Calculated properties

gaseous BH(NH3), name: amminehydridoboron
functional: binary-encounter-Bethe (BEB) theory on G0W0 levels//ωB97X-D3(BJ)
remark: this method missed its lab check; a ground state's spin is unsure
peak total electron-impact ionization cross section: 7.09 Å²

gaseous TaCl4(NiPr2), name: tetrachloro(diisopropylamido)tantalum
functional: binary-encounter-Bethe (BEB) theory on G0W0 levels//ωB97X-D3(BJ)
remark: not checked against measurements
peak total electron-impact ionization cross section: 37.7 Å²
electron energy at the peak of the ionization cross section: 71 eV

gaseous GaMeCl2, name: dichloro(methyl)gallium
functional: binary-encounter-Bethe (BEB) theory on G0W0 levels//ωB97X-D3(BJ)
remark: this method missed its lab check
peak total electron-impact ionization cross section: 12.5 Å²

gaseous SnH3(tBu), name: (tert-butyl)trihydridotin
functional: binary-encounter-Bethe (BEB) theory on Hartree-Fock orbitals with an ωB97M-V threshold
remark: this method missed its lab check
peak total electron-impact ionization cross section: 15.7 Å²

gaseous Al(iPr)Cl2, name: dichloro(isopropyl)aluminium
functional: binary-encounter-Bethe (BEB) theory on Hartree-Fock orbitals with an ωB97M-V threshold
remark: this method missed its lab check
peak total electron-impact ionization cross section: 16.7 Å²

gaseous MoCpBr2, name: dibromo(cyclopentadienyl)molybdenum
functional: binary-encounter-Bethe (BEB) theory on G0W0 levels//ωB97X-D3(BJ)
remark: not checked against measurements
peak total electron-impact ionization cross section: 26.3 Å²
electron energy at the peak of the ionization cross section: 66 eV

gaseous Si(NEtMe)(OMe)2, name: (ethylmethylamido)dimethoxosilicon
functional: binary-encounter-Bethe (BEB) theory on Hartree-Fock orbitals with an ωB97M-V threshold
remark: this method missed its lab check
peak total electron-impact ionization cross section: 21.2 Å²

gaseous La(vinyl)Cl2, name: dichloro(vinyl)lanthanum
functional: binary-encounter-Bethe (BEB) theory on G0W0 levels//ωB97X-D3(BJ)
remark: not checked against measurements
peak total electron-impact ionization cross section: 18.0 Å²
electron energy at the peak of the ionization cross section: 66 eV